First-principles data

When GeSi13 (R3m) (+1% biaxial strain in the (0001) plane) is calculated with optB88-vdW, the CBM effective mass is 0.28 m_e. We ran DFT (PBEsol) on a two-dimensional structure of Mo2S3Se (uniaxial strain of -0.75% parallel to the shortest primitive vector) and found that its CBM effective mass is 0.57 m_e. We ran DFT (PBE) on monoclinic MnCaO2 (C2/m) (-1.6% isotropic strain within the (001) plane) (remark: doubtful) and found that its CBM effective mass is 1.04 m_e. We ran DFT (r2SCAN) on trigonal ScLaO3 (P3m1) (external pressure of 2 GPa) and found that its CBM effective mass is 1.04 m_e. We ran WC on Ba4TiSnO8 (C2/m) (remark: doubtful) and found that its CBM effective mass is 2.08 m_e. We ran vdW-DF on trigonal Ga2In2SSe3 (P3m1) and found that its CBM effective mass is 0.12 m_e. When trigonal Mo2SSe3 (P3m1) (-1% isotropic strain within the (0001) plane) is calculated with r2SCAN+D3(BJ), the CBM effective mass is 0.56 m_e. We ran RPBE on cubic perovskite SnPbO3 and found that its CBM effective mass is 0.19 m_e.